Computed values

spinel Co₃O₄, transition: Néel
functional: r²SCAN+U fit to orders
mean-field Néel temperature T_N from energy mapping: 62 K
Curie-Weiss temperature from energy mapping: -74 K
spin-wave bandwidth (total-energy mapping method): 16 meV
spin-wave velocity vsw from exchange constants fitted to different magnetic orders: 5.8 km s⁻¹
measured: Curie-Weiss temperature = -110 K (spinel)

alpha-NiS, transition: Néel
functional: r²SCAN fit to orders
mean-field Néel temperature T_N from energy mapping: 1102 K
Curie-Weiss temperature from energy mapping: -1102 K
spin-wave bandwidth (total-energy mapping method): 457 meV
spin-wave velocity vsw from exchange constants fitted to different magnetic orders: 187.3 km s⁻¹
measured: Curie-Weiss temperature = -3000 K (β, NiAs type, powder, approximate, fit 300-750 K, magnetic susceptibility)

K₃OsNb₂O₆(BO₃)₂ (Ima2, orthorhombic), transition: Néel
functional: r²SCAN fit to orders
mean-field Néel temperature T_N from energy mapping: 345 K
Curie-Weiss temperature from energy mapping: -470 K
spin-wave bandwidth (total-energy mapping method): 49 meV
spin-wave velocity vsw from exchange constants fitted to different magnetic orders: 26.4 km s⁻¹